Calculated properties

DFT-r2SCAN predicts that cleavage along the (100) plane of HfO2 (Pca2_1) (polar orthorhombic structure, axes b < c < a, cut between atomic planes 0.17 Å apart, with O outermost on both sides) has a traction (at a rigid opening of 1.05 Å) of 25.4 GPa, a traction (at a rigid opening of 1.4 Å) of 15.4 GPa, a traction (at a rigid opening of 1.9 Å) of 7.09 GPa, a traction (at a rigid opening of 2.6 Å) of 2.48 GPa and a traction (at a rigid opening of 3.6 Å) of 0.56 GPa.

DFT-r2SCAN gives cleavage along a (001) plane doped with W at Mo sites in MoSi2 (I4/mmm) (C11b structure, 2.44 W per nm² or 1 per 4 primitive cells of the plane, charge-neutral cell, cleaved between atomic planes 1.33 Å apart, Si-terminated on both sides) a traction (at a rigid opening of 0.25 Å) of 27.6 GPa, a traction (at a rigid opening of 0.45 Å) of 34.8 GPa, a traction (at a rigid opening of 0.58 Å) of 35.7 GPa, a traction (at a rigid opening of 0.65 Å) of 35.4 GPa, a traction (at a rigid opening of 0.9 Å) of 32.1 GPa and a traction (at a rigid opening of 1.4 Å) of 18.9 GPa.

DFT-r2SCAN predicts that cleavage on the (11-20) plane of Bi (R-3m) (A7 structure, cut between atomic planes 2.27 Å apart) has a traction (at a rigid opening of 0.15 Å) of 3.43 GPa, a traction (at a rigid opening of 0.3 Å) of 5.72 GPa, a traction (at a rigid opening of 0.45 Å) of 7.11 GPa, a traction (at a rigid opening of 0.6 Å) of 7.78 GPa, a traction (at a rigid opening of 0.72 Å) of 7.92 GPa and a traction (at a rigid opening of 0.8 Å) of 7.88 GPa.

DFT-r2SCAN predicts that cleavage along the (01-12) plane of Y (P6_3/mmc) (split where the atomic layer spacing is 1.42 Å) (remark: a lower, probably false magnetic state was set aside) has a traction (at a rigid opening of 0.15 Å) of 3.20 GPa, a traction (at a rigid opening of 0.3 Å) of 5.57 GPa, a traction (at a rigid opening of 0.45 Å) of 7.17 GPa, a traction (at a rigid opening of 0.6 Å) of 8.13 GPa, a traction (at a rigid opening of 0.8 Å) of 8.73 GPa and a traction (at a rigid opening of 1 Å) of 8.89 GPa.